DFT results

crystal, space group, system, functional, remark, result, experiment
N(CH3)2* on Mo(110), -, 1.12 nm² cell, rev-vdW-DF2, "a forced packing, past saturation", work function Φ at 6.2 nm⁻² 2.88 eV; mean atoms-in-molecules (Bader) net charge per adsorbate at 6.2 per square nanometre -0.56 e, -
OH-terminated amorphous HfO2 (6.7 OH nm⁻²), -, "HfCl4 adsorbed on a full inhibitor layer of bis(dimethylamino)dimethylsilane (bound by SiMe2(NMe2)2 + H* → SiC4H12N* + C2H7N; 1.7 per nm²), less one molecule per cell,, 1.19 nm² cell", transition-state theory on r2SCAN+rVV10, not checked against measurements; one patch of a glass that a learned potential made; with estimated vibrations, Arrhenius activation energy for molecular desorption (250 °C) 2.18 eV; log10 of the pre-exponential factor for molecular desorption in s⁻¹ at 250 °C 18.2; log10 of the molecular desorption rate constant in s⁻¹ at 150 °C -7.8; log10 of the molecular desorption rate constant in s⁻¹ at 250 °C -2.8; log10 of the molecular desorption rate constant in s⁻¹ at 350 °C 0.6, -
amorphous In-Zn oxide (In:Zn = 1:5), -, "In atom (bonded to 5 O; 3.42 Å from the defect) at an O vacancy holding one H (charge -1; as H on metal; the missing O was bonded to 4 Zn; nearest metals Zn at 1.8 Å, Zn at 1.9 Å, Zn at 2.1 Å, Zn at 2.7 Å and Zn at 3.1 Å)", HSE06 on r2SCAN geometries, "such values missed their lab check, which had only other elements; a learned potential made the glass; it may ionize in a larger cell; metals trap two of the electrons, and in HSE06 such forms are almost never as stable as charge +1", ¹¹⁵In nuclear quadrupole coupling constant (C_Q) 191 MHz, -
an extra Ru atom in amorphous W64B20N16, -, "relaxed from the largest voids, mean over sites", PBEsol on r2SCAN geometries, not checked against measurements; a learned potential made the glass, solution energy relative to bulk Ru 0.50 eV, -
amorphous Ga-Zn oxide (Ga:Zn = 5:1), -, "Ga atom (neighbours O at 1.82, 1.83 and 1.89 Å; nearest metal Ga at 2.66 Å; 4.67 Å from the defect) with the most spin in its sphere at an O vacancy holding one H (charge 0; as H on metal; the missing O was bonded to 2 Ga and 2 Zn; nearest metals Zn at 1.8 Å, Ga at 1.9 Å, Zn at 2.2 Å, Ga at 2.3 Å and Ga at 3.2 Å)", HSE06 on r2SCAN geometries, a learned potential made the glass; this form is never the stable one in HSE06, Ns↑ − Ns↓ in the atom's PAW sphere 0.085 electrons; l = 1 projected spin population in the atom's PAW augmentation sphere 0.108 electrons; spin-up minus spin-down d occupation in the atom's PAW sphere 0.019 electrons, -
phosphorus-doped oxide (PSG) with 1 P per 8 Si (Si32P4O74 cell), -, "reaction P-O + H2O → P-OH + H-O of one molecule with one P-O bond, at one 1.59 Å bond picked as typical, with the attacked P bonded to 4 O, and the leaving O to 2 P at an angle of 133° to the bond", r2SCAN+rVV10, "barely checked against measurements; the glass is a bond-switching model; probably about 0.2 eV too low, to judge by coupled cluster on molecules; the highest of 2 saddles; the H passes by way of another atom; a higher saddle may lie on the way", transition state energy ETS (referenced to the free gas and pristine glass) 1.46 eV; E_act with respect to the molecule's most favorable state next to the bond 2.06 eV, -
surface obtained by adsorbing 7.2 HF per nm² on bare a-Al2O3, -, 1.11 nm² cell, RPBE//r2SCAN+rVV10, "a rebuilt layer, which a real surface needn't reach; one patch of a glass that a learned potential made", "vacuum potential energy step change from the unmodified surface, relative to the deep-slab potential 0.57 eV", -
V_Si near the Si4O5N2/Si(001) interface, -, "8.9 Å into the Si from interface 2, at a site bonded to 4 Si, Fermi level at the VBM of Si, against Si", HISS, one site in one model; a nearby site is lower; a lower state of another sort isn't counted; a broken-symmetry spin state; not checked against measurements, E_f (q = 0) 4.55 eV, -
the reaction HCOOH* → HCOO* + H* on Ru(10-11), -, -, optB88-vdW//rev-vdW-DF2, not checked against measurements, reaction energy at infinite separation of the adsorbed species -1.08 eV, -
antiperovskite Y3InC, -, r2SCAN structure, r2SCAN + SOC + Boltzmann transport with a constant mean free path, "the same calculation in r2SCAN missed its lab check; its Fermi surface is small, so slight doping could change this greatly", ordinary low-field Hall coefficient RH at 295 K (negative for electrons) -214 ×10⁻¹⁰ m³/C, -
amorphous 2:2:1 indium-gallium-zinc oxide, -, "Ga atom (bonded to 4 O at 1.84 to 1.87 Å) (the lower in coupling of 2 such), defect-free, quenched sample 8", r2SCAN meta-GGA, such values missed their lab check; a learned potential made the glass, ⁷¹Ga quadrupolar coupling constant C_Q 6.3 MHz; asymmetry parameter of the nuclear quadrupole interaction 0.87, -
clean NiSi(010) surface (indexed in Pnma with b as the shortest axis), -, "surface Si atom (bonded to 4 Ni and Si, and to C of the adsorbate; 0.1 Å above the adsorbate-free surface's top heavy atom) beside intact adsorbed CF2, coverage 0.89 per nm²", r2SCAN ΔSCF on r2SCAN+rVV10 geometries, "its lab check passed, but had no case like this; the thin slab distorts; the surface is metastable, as it has a lower form; at best metastable, as a reacted form is lower; a bond of the surface opens", "Si 2p3/2 XPS peak position on a Fermi-referenced binding-energy scale calibrated with one measured line 99.22 eV; Si 2p3/2 chemical shift referenced to the substrate's own Si 2p3/2 line -0.35 eV; Si 2p3/2 XPS shift due to initial-state effects, measured from the substrate's own peak -0.38 eV; relaxation contribution to the Si 2p3/2 chemical shift with respect to the substrate peak 0.03 eV", -
the reaction SiHF* → SiF* + H* on Si-terminated tetragonal WSi2(112), -, -, rev-vdW-DF2, not checked against measurements; the surface itself rearranges, reaction energy at infinite separation of the adsorbed species -0.12 eV, -
amorphous 4:2:3 indium-gallium-zinc oxide, -, "O atom (bonded to 3 In at 2.07 to 2.15 Å), defect-free, quenched sample 4", LAK on r2SCAN geometries, such values missed their lab check; a learned potential made the glass, ¹⁷O quadrupole coupling C_Q (eQV_zz/h) 3.25 MHz, -
gaseous Ni(O2CH)2⁺, -, "doublet, cation of: bis(formato)nickel", ωB97X-D3(BJ), -, q_Hirshfeld(Ni) 0.73 e; Hirshfeld charge on each formato ligand 0.13 e; Hirshfeld spin on Ni 1.13; Hirshfeld spin population on each formato ligand -0.06, -
amorphous 3:1:2 indium-gallium-zinc oxide, -, "In atom (bonded to 4 O; 2.67 Å from the defect) at interstitial H (charge -1; as a hydroxyl; nearest metals Zn at 2.4 Å, Zn at 2.4 Å, Zn at 2.6 Å, In at 2.6 Å and In at 2.7 Å)", r2SCAN meta-GGA, "such values missed their lab check, which had only other elements; a learned potential made the glass; it may ionize in a larger cell; metals trap two of the electrons, and in HSE06 such forms are almost never as stable as charge +1", ¹¹⁵In nuclear quadrupole coupling constant (C_Q) -285 MHz; asymmetry parameter of the nuclear quadrupole interaction 0.87, -
fourth transition state in the aqueous cleavage of the Ti-O bond of Ti(OH)3-OTi(OH)3 (a cluster model of TiO2) by H3PO4, -, "3 further explicit waters, etchant at 1 mol/L, a path on which the metal first binds the new group; at this point: Ti-O breaks", ωB97M-V/SMD//B3LYP-D4, -, Ti(central)–O(leaving) Wiberg index 0.04; central Ti atomic charge (IAO) 1.52 e; charge of the departing O atom in the intrinsic atomic orbital basis -0.76 e, -
wurtzite zinc monoxide, -, "V_{Zn}, charge +1, spin 3/2, about C3v symmetry, nucleus: Zn with 4 O at 1.94 to 2.01 Å, 2.01 Å from the atom with the most spin, mean of 3 alike", PBEsol on HSE06 geometries, the isotropic part lacks core polarization, isotropic part of the zinc-67 hyperfine coupling -5.72 MHz; ⁶⁷Zn dipolar hyperfine coupling T (A∥ = a_iso + 2T) 0.81 MHz, -
cubic gallium(III) antimonide, "F-43m, #216", "O replacing Sb at the coherent twin interface with (111) twin plane, a rotation twin, charge +1", PBEsol on r2SCAN geometries, not checked against measurements, "dopant segregation energy at the site closest to the fault plane, taken from the side of the polar fault with the lower dopant energy, negative values meaning segregation is favored -0.070 eV", -
cubic gallium monoarsenide, "F-43m, #216", "γ-line for a rigid shift of 1/2[1-10] on the (111) plane, in the glide set", r2SCAN meta-GGA, -, Burgers vector magnitude of the slip 4.008 angstrom, -
AlN(10-10) (clean surface), -, "N atom (in C4H12NSi; bonded to 2 C and Si, and to Al of the surface) of reacted SiMe3(NMe2) (split into C4H12NSi (on Al and N) and CH3 (on Al)), coverage 1.08 per nm²", PBEsol ΔSCF on r2SCAN+rVV10 geometries, not checked against measurements; other products may be lower, N 1s BE shift referenced to N attached to 2 C and one Si in TMSDMA vapor 0.99 eV, -
amorphous InGaZnO4 of low density (5.24 g/cm³), -, "O atom (bonded to 3 In; 3.99 Å from the defect) at interstitial H (charge +1; as a hydroxyl; nearest metals In at 2.8 Å, Zn at 2.9 Å, In at 3.0 Å, Zn at 3.0 Å and In at 3.1 Å)", HSE06 on r2SCAN geometries, such values missed their lab check; a learned potential made the glass; includes a lasting rearrangement of the glass, ¹⁷O quadrupole coupling C_Q (eQV_zz/h) 4.43 MHz, -
amorphous In-Ga-Zn oxide (In:Ga:Zn = 10:1:1), -, "O atom (of a hydroxyl; neighbours In at 2.16 Å (which has 6 O), In at 2.16 Å (6 O), Zn at 2.39 Å (5 O); H at 0.985 Å; 0.98 Å from the defect) at interstitial H (charge +1; as a hydroxyl; nearest metals Zn at 2.2 Å, In at 2.5 Å, In at 2.6 Å, In at 2.7 Å and In at 2.9 Å), 1 eV broadening, energy scale calibrated to ZnO's measured peak", r2SCAN with half a core hole, such values missed their lab check; a learned potential made the glass, leading-edge position of the O K-edge XAS at σ_abs = 0.25 Mb 533.25 eV; O K-edge XAS centroid (528–548 eV) 539.88 eV; 1st peak energy in O K-XANES (of 2 peaks) 538.2 eV; energy position of oxygen K-edge XANES peak 2 of 2 540.2 eV, -
"Cu2O(100) model of Cu native oxide (5.6 bridging OH nm⁻²) compared with the methylated amorphous SiO2 model of SiOCH (2.8 Si-CH3 nm⁻², 1.4 OH nm⁻²)", -, "initial uptake of bis(ethylcyclopentadienyl)ruthenium after the inhibitor aniline (100 Pa; a full layer wherever it stays), precursor at 10 Pa", transition-state theory on rev-vdW-DF2//r2SCAN+rVV10 (no better than guessing on published processes), "this method missed its lab check on sticking probabilities; first steps on ideal surfaces, not a film's selectivity; one patch of a glass that a learned potential made; the slab may have a lower form; this approach missed its lab check on selectivity; uptake on SiOCH is rough; uptake on oxidised Cu is rough", base-10 logarithm of the oxidized-Cu-to-SiOCH uptake rate ratio at 250 °C -13.8; base-10 logarithm of the oxidized-Cu-to-SiOCH uptake rate ratio at 350 °C -12.1, -
the reaction CH2C(CH)O* → CH2C(C)O* + H* on Pt(111), -, -, harmonic transition-state theory on optB88-vdW//rev-vdW-DF2, the same calculation in rev-vdW-DF2 missed its lab check on barriers, "log10(kf/s⁻¹) at 200 °C 8.1; log10(kf/s⁻¹) at 300 °C 9.0; log10(kf/s⁻¹) at 400 °C 9.6; log10 of the reverse rate constant in s⁻¹ at 300 °C, per site at unit coverages 8.1", -
clean (100)-oriented TiN surface, -, "reaction [C4H9S]* + TiCl4 → Cl* + [C4H9S]TiCl3 at a full inhibitor layer of butanethiol (bound by BuSH → C4H9S* + ½ H2; 5.6 per nm²), less one molecule per cell,, 1.78 nm² cell", r2SCAN+rVV10, "not checked against measurements; from a constrained structure, not a true saddle; its electronic state is in doubt; the reference layer relaxed to a lower form", Ea from the adsorbed state 0.88 eV, -
"bare Ge(100), with buckled dimers (p(2×2)) versus amorphous SiO2 with 4.1 OH per nm²", -, "initial uptake of methylsilane with no inhibitor, precursor at 10 Pa", transition-state theory on HSE06-D3(BJ)//r2SCAN+rVV10 (no better than guessing on published processes), "r2SCAN+rVV10 missed its lab check on sticking probabilities; first steps on ideal surfaces, not a film's selectivity; one patch of a glass that a learned potential made; the slab has a lower form; this approach missed its lab check on selectivity", log10[r_uptake(bare Ge)/r_uptake(SiO2)] at 400 °C 7.4, -
rutile tin(IV) oxide, "P42/mnm, #136", Sb_{Sn}, HSE06 + a hydrogenic model with r2SCAN's band mass, the host's gap may be too narrow; this method missed its lab check, charge-state transition level (+1/0) referenced to the VBM 2.84 eV; donor ionization energy (+1/0) 0.03 eV, "SnO2 (P42/mnm): defect level below the conduction band 30 meV (for Sb, donor, Sb on Sn site, approximate), defect level below the conduction band 35 meV (for Sb, donor)"
amorphous In-Ga oxide (In:Ga = 3:1), -, "O atom (bonded to 2 In and 1 Ga at 1.80 to 2.15 Å), defect-free, quenched sample 3", r2SCAN meta-GGA, such values missed their lab check; a learned potential made the glass, ¹⁷O quadrupole coupling C_Q (eQV_zz/h) 5.53 MHz; asymmetry parameter of the nuclear quadrupole interaction 0.04, -
cubic titanium(IV) carbide, "Fm-3m, #225", "Ru diffusion by exchange with a vacancy, on C's site, paired with a vacancy of C", PBEsol on r2SCAN geometries, not checked against measurements; activation energies built on it missed their lab check, "Em (3D) 2.49 eV; highest transition-state energy among the impurity hops, referenced to the ground-state impurity–vacancy complex 2.49 eV", -
In3Te4, R-3m, r2SCAN structure, r2SCAN + SOC, "without dispersion, so weakly bound layers or chains may lie too far apart", mean Fermi velocity vF 8.26 ×10⁵ m/s, -
the aqueous oxidation of the Si-C bond of SiF3-CH3 (a cluster model of a low-k organosilicate) by H2O2, -, "3 further explicit waters, etchant at 1 mol/L, multistep oxidation", PBE0-D3(BJ)/SMD//B3LYP-D4, this method missed its lab check; the change with temperature is unreliable, log10 of the Eyring rate constant per bond (s⁻¹) at 80 °C and 1 M etchant -6.7, -